DFT results

r2SCAN meta-GGA run on ordered Ta0.75Nb0.25NO in Cm, No. 8 finished: electron band mass = 1.44 m₀
DFT-LDA run on Cu2Cd3Sn3O8 in C2, No. 5 finished: electron band mass = 0.51 m₀
DFT (PBE) run on KHAs2O6 in P2_1/c, No. 14, +3.6% (100) biaxial strain, out-of-plane dimension fixed finished: electron band mass = 0.56 m₀
optB88-vdW run on anhydrite (CaSO4) in Cmcm, No. 63, biaxially strained by +0.5% in the (100) plane finished: electron band mass = 0.52 m₀
DFT (PBE) run on Ba2LaTaO6 in C2/m (remark: doubtful) finished: electron band mass = 0.78 m₀
DFT (PBE) run on ScAlO3 in R-3c, No. 167 finished: electron band mass = 2.12 m₀
rSCAN run on CrSi2 in P6422, +2.4% uniaxial strain along [0001] finished: electron band mass = 0.89 m₀; vs experiment: unstrained CrSi2 (C40, P6222): electron mass 12 m_e (density-of-states)
DFT (PBEsol) run on MgZn4CdSe6 in C2 finished: electron band mass = 0.10 m₀
DFT-LDA run on ZrO2 in P42/nmc, -4.5% biaxial strain in the (100) plane finished: electron band mass = 0.74 m₀
TASK run on InGaAlP3 in P3m1, No. 156, biaxially strained by -1% in the (0001) plane finished: electron band mass = 0.39 m₀
r2SCAN meta-GGA run on Zn5HgS6 in P3m1, No. 156, fixed Cd5HgS6 cell finished: electron band mass = 0.13 m₀
DFT-LDA run on orthorhombic GeS in Pnma, No. 62, biaxially strained by -1% in the (100) plane finished: electron band mass = 0.24 m₀
optB88-vdW run on Ba3Zr2O7 in I4/mmm, No. 139, under +1.5% shear between [110] and [001] finished: electron band mass = 0.52 m₀
DFT (PBEsol) run on ScAl3O6 in Cm, No. 8, fixed GaAl3O6 cell finished: electron band mass = 0.45 m₀
DFT (PBEsol) run on InScZnO4 in R3m, No. 160, [11-20] axis strained uniaxially by +1% finished: electron band mass = 0.26 m₀
DFT (PBEsol) run on Sr2ZrHfO6 in P4/mmm, at 16 GPa finished: electron band mass = 0.45 m₀